DFT results

Compound & Functional & Remark & σ[ε(0/-2) − E$_{V}$] over sites [eV] \\
\hline
O at an interstitial site in amorphous In-Ga-Zn oxide (In:Ga:Zn = 1:4:1 at. ratio) & DFT-HSE06 & a learned potential made the glass; not checked against measurements, and a related check on crystals missed & 0.30 \\